DFT results

When Co₂IrO₄ (C2/m) is calculated with r2SCAN+U, the crystallographic density D_x is 7.88 g/cm3 and the E_compound − E_competing phases is 157 meV/atom.